DFT results

Formula & Space group & Theory & Magnetic moment [μB per atom] \\
\hline
ordered Ba₀.₅Sr₀.₅Hf₀.₂₅Zr₀.₇₅O₃ & P2₁/c & r2SCAN & 0.00 \\
Sc₂MoO₆ & P321 & r2SCAN & 0.00 \\
Li₁₁ScZr₄Nb₄Te₈O₄₈ & P1 & r2SCANh & 0.00 \\
CaSn & Cmcm & r2SCAN & 0.00 \\
RbLi₂Bi₂SbTe₃Se₃ & Cm & r2SCAN+rVV10 & 0.00 \\
ZnBe₃O₄ & I-42m & r2SCAN & 0.00 \\
Ba₂CuH₅ & Ama2 & r2SCAN+rVV10 & 0.00 \\
KCl & Cmcm & HSE06+D3 & 0.00 \\